DFT results

- Pt7Ca3Si4 (C2/m, No. 12): r2SCAN meta-GGA real dielectric function ε1(633 nm) -0.90, imaginary part of the dielectric constant at a wavelength of 633 nm 16